Task: estimate the HSE result for interstitial H in a non-crystalline In-W-Zn mixed oxide (In:W:Zn = 3:1:2 by moles of metal) (155-atom sample no. 5) (remark: a learned potential made the glass; the activation energy is too high, to judge by measurements on In-Ga-Zn oxides).
Answer: long-range migration barrier from the deepest site (charge +1) 1.27 eV

Task: estimate the HSE06 (relaxed in HSE06) result for interstitial H in a non-crystalline In-Sn-Zn mixed oxide (In:Sn:Zn = 4:1:1 by moles of metal) (150-atom sample no. 2) (remark: a learned potential made the glass; the activation energy is too high, to judge by measurements on In-Ga-Zn oxides).
Answer: long-range migration barrier from the deepest site (charge +1) 1.19 eV